First-principles data

| crystal | space group | system | functional | remark | result |
|---|---|---|---|---|---|
| NbW3 | Immm | at 8 GPa | HSE06 | - | computed band gap 0.00 eV |
| cubic IrPbLiH6 | F-43m | - | r2SCAN | doubtful | hole mass (harmonic mean over directions) 1.943 m_e |
| TiV3C2P2 | P3m1 | - | r2SCAN | - | energy of formation -0.91 eV per atom |
| rhombohedral Zn2ScSbO6 | R3 | uniaxial strain ∥ [0001]: +3.6% | r2SCAN | without LO-TO splitting | top optical phonon 706 cm⁻¹ |